DFT-PBEsol run on ZnPt in P6_3/mmc, No. 194 finished: formation enthalpy = -0.21 eV per atom
DFT-PBE run on YSi2TaO8 in I-4m2, No. 119 finished: formation enthalpy = -2.96 eV per atom
SevenNet-0 (machine-learned potential) run on AlGa3N4 in Pm, No. 6, Pm ordered phase, 38% dissimilar pairs finished: formation enthalpy = -0.75 eV per atom
DFT-PBE run on NbTiSi4 in F222, No. 22 finished: formation enthalpy = -0.56 eV per atom